First-principles data

- Sr₄La₂Co₂TiO₁₁ (space group Immm): DFT-r2SCAN net magnetic moment μ 0.0 μB per atom
- In2Ta3S6 (space group P-62m): r2SCAN+rVV10 net magnetic moment μ 0.0 μB per atom
- Sc4ZrTi2N8 (space group Immm): DFT-r2SCAN net magnetic moment μ 0.0 μB per atom
- SiOTe (space group P2₁/c): r2SCAN+rVV10 net magnetic moment μ 0.0 μB per atom